{"formula": "amorphous SiO2 with 4.1 OH per nm²", "case": "C atom (in C3H7ClSi; bonded to 2 H, C and Si) of the adsorbed product of the step O-H* + O-Si(nPr)Cl2* → (O)2Si(nPr)Cl* + HCl (earlier: Si(nPr)Cl3 binds at O-H and loses Cl as HCl), coverage 0.69 per nm²", "xc": "r²SCAN+rVV10", "remark": "one small patch, and a learned potential made the glass; the surface is metastable, as it has a lower form; the product may have lower forms", "length of the C–H bond [Å]": 1.10, "C–C bond length [Å]": 1.54, "length of the C–Si bond [Å]": 1.84, "z − z(top heavy atom of the adsorbate-free surface) [Å]": 2.1}